crystal; symmetry; case; observed; functional; remark; result
AlN (aluminium nitride); F4̄3m, no. 216; (110) surface, 9.3 Å slab; AlN (P63mc): ionisation energy = 9.5 eV (air-exposed epitaxial film, unchanged after sputter and anneal, synchrotron ARUPS); PBEsol; -; ionization energy 5.73 eV
Cu₂SeO₅; C2/m, no. 12; -; -; LDA; doubtful: it includes the strain energy of another functional's geometry; formation energy -0.49 eV per atom
A15 Nb3Pb; Pm-3n; neutral H interstitial, 32-atom cell; -; WC; -; density of states within about 0.4 eV of the Fermi level 1.099 states/eV per atom
WMo3S6Se2; Cm; neutral S vacancy (site 3 of 6), 24-atom cell; -; GFN1-xTB (tight binding); doubtful: it relaxed to a cell whose proportions differ from the given one's by over 8%; "calculated widest gap near the Fermi level 0.489 eV; calculated gap between filled and empty levels 0.489 eV"
(0001)-oriented corundum-type diindium trioxide surface; -; 7.3 Å slab; -; PBEsol+D3(BJ); doubtful: it includes the strain energy of another functional's geometry; surface energy 1.44 J/m²
ordered AlAs₀.₈₇₅Sb₀.₁₂₅; C2, no. 5; -; -; PBEsol; -; formation energy -0.39 eV per atom
Sr2LaFeO6; R-3; Ba substituting for Sr, 1 in 6; -; WC; doubtful: it includes the strain energy of another functional's geometry; substitution energy -0.04 eV
Ge₂Sb₂Te₅ (GST225); Cm, no. 8; neutral germanium monovacancy (site 1 of 2), 36-atom supercell, referenced to the pure elements; -; SevenNet-0 (machine-learned potential); -; formation energy 0.23 eV
Hf2Cd; I4/mmm; (001) surface, 6.9 Å film; -; LDA; -; density of states within about 0.2 eV of the Fermi level 2.049 states/eV per atom
PbC₂O₄ (lead(II) oxalate); P1̄, no. 2; free-standing 2D crystal, 2L; -; LAK; -; ionization energy 5.91 eV
BiSbTe₃; P2/m, no. 10; -; -; PBE+D3(BJ); -; calculated band gap 0.15 eV
cubic double perovskite Ba₂NaOsO₆; -; neutral barium monovacancy, 30-atom supercell, referenced to the pure elements; -; r2SCAN; doubtful: it includes the strain energy of another functional's geometry; formation energy 6.84 eV
MnFe₃; R3̄m, no. 166; -; -; PBEsol; doubtful; formation energy 0.05 eV per atom
Rb2PbCl6; Fm-3m; neutral Rb vacancy, 36-atom cell; -; r2SCAN; doubtful; net spin moment of the cell 0.997 μB
Na₃N (trisodium nitride); P6/mmm, no. 191; nitrogen-site carbon, substitution level 1/8; -; SevenNet-l3i5 (machine-learned potential); -; substitution energy 2.32 eV
(001)-oriented NaCl-type gadolinium(III) nitride surface; -; 10.0 Å slab; -; SevenNet-l3i5 (machine-learned potential); -; surface energy 0.79 J/m²